Computed values

Formula, Symmetry, Method, Remark, top zone-centre optical mode [cm⁻¹]
CsCl-type CaCd, -, DFT-PBE, without LO-TO splitting, 140
HfCSi4N8, "Pm, monoclinic", PET-OMAD-S (machine-learned potential), without LO-TO splitting, 1157